1. AuSiP2 [P-4m2]: GGA-PBEsol lowest optical phonon at the zone centre (negative if imaginary) 98.82 cm⁻¹, resistivity from phonons at 300 K (in the basal plane) 46.26 μΩ cm, resistivity from phonons at 300 K (along c) 87.53 μΩ cm, electron-phonon coupling constant λ 0.611, electrons' mean free path at 300 K 4.398 nm
2. CaGa2As2O7 [R32]: LDA lowest optical phonon at the zone centre (negative if imaginary) -91.54 cm⁻¹
3. ZnPdAu6 [I4/mmm]: HSE lowest optical phonon at the zone centre (negative if imaginary) 54.08 cm⁻¹
4. calcium pyrotantalate (Ca2Ta2O7) [P-1]: r²SCAN lowest optical phonon at the zone centre (negative if imaginary) 64.21 cm⁻¹, mean electronic relative permittivity 3.319, long-wavelength refractive index (mean over directions) 1.822
5. Y2SSe2 [R-3m], on the lattice of Bi2SSe2: HSE06+D3 lowest optical phonon at the zone centre (negative if imaginary) 53.08 cm⁻¹
6. fluorite-type lutetium dihydride, sheared by +4.5% between the [001] and [110] axes: HSE lowest optical phonon at the zone centre (negative if imaginary) 930.9 cm⁻¹
7. InGaBr6 [C2]: PET-MAD-S 1.6+D3(BJ) (machine-learned potential) lowest optical phonon at the zone centre (negative if imaginary) 58.19 cm⁻¹
8. KLi2AsS4 [I-42m]: GGA-PBEsol lowest optical phonon at the zone centre (negative if imaginary) 78.05 cm⁻¹, mean electronic relative permittivity 4.619, long-wavelength refractive index (mean over directions) 2.149, birefringence (extraordinary less ordinary index) -0.004